DFT results

According to LDA, TaNbP2 [Imm2] (+3% uniaxial strain along [010]) has a mean atomic volume of 15.5 A^3/atom.